DFT results

GW (G0W0 from r2SCAN) predicts that Br2CdSb2 (P-3m1, #164) (start: r²SCAN) has a theoretical band gap E_g of 1.62 eV.